Simulation summary

Compound & Space group & System & Theory & Result \\
\hline
Al$_{4}$N$_{3}$P & No. 156 & neutral nitrogen vacancy (V$_{N}$) (site 1 of 3), 32-atom supercell, referenced to the pure elements & MACE-MPA-0 (machine-learned potential) & defect formation energy 4.34 eV \\
SnSi$_{3}$C$_{4}$ & No. 156 & - & PET-OMAD-S (machine-learned potential) & volume 11.7 Å³/atom \\